Calculated properties

[DFT-PBEsol] ZnGa4Al5 in P2/m: D(E) averaged from about 0.2 eV below to about 0.2 eV above E_F = 0.407 states/eV per atom